DFT results

When the reaction Zn(C2H5)2(g) + MoO2Cl2(g) → Mo(s) + ZnCl2(g) + C2H6(g) + 2 CO(g) + 2 H2(g) is calculated with CCSD(T) with measured sublimation enthalpies, the ΔH_298K for the reaction is -0.01 eV. When the overall reaction RuO4(g) + 8 N2H4(g) → Ru(s) + 8 NHNH(g) + 4 H2(g) + 4 H2O(g) is calculated with ωB97M-V with measured sublimation enthalpies (remark: this method missed its lab check), the ΔH_298K for the reaction is -0.32 eV.